Calculations on MgScZr2 in P4mm with GGA-PBEsol yield a mean density of states in a window of roughly ±0.2 eV centred on E_F of 1.158 states/eV per atom, an average band velocity magnitude at E_F of 2.065 10⁵ m/s, a VRH shear modulus G of 30.39 GPa, an E_VRH of 79.27 GPa, an elastic constant C11 of 116.7 GPa and an elastic constant C12 of 31.91 GPa.

With HSE, we obtain for the (10-10) surface of AuPd2InSn2 in P-3m1 (15.9 Å film) a mean density of states in a window of roughly ±0.2 eV centred on E_F of 0.390 states/eV per atom.